Calculated properties

Task: estimate the HSE06 result for cesium sodium osmium oxide (CsNaOsO4) (I-4) (-1% axial strain in the [001] direction).
Answer: average volume per atom 24 Å3/atom

Q: What does PBEsol give for the Sc-Pd-Li-Al compound ScPdLiAl (I-4m2)?
A: The average volume per atom is 16 Å3/atom.

Q: What does HSE06+D3 give for C2H7N3Se2 (P-1)?
A: The average volume per atom is 11 Å3/atom.

Task: estimate the PBEsol result for K2PbMnV2O8 (P-3m1).
Answer: average volume per atom 14 Å3/atom

Task: estimate the PBEsol result for MnP-type MoAs.
Answer: average volume per atom 16 Å3/atom

Q: What does PET-OMat-S (machine-learned potential) give for the Ni-Ag-In compound NiAg5In4 (C2/m) (biaxially strained by +2.4% in the (001) plane)?
A: The average volume per atom is 22 Å3/atom.

Task: estimate the PBEsol result for the Fe-Co-Zn compound Fe5CoZn2 (Pbam).
Answer: average volume per atom 11 Å3/atom

Q: What does PBEsol give for Pd7Pb (Fm-3m)?
A: The average volume per atom is 15 Å3/atom.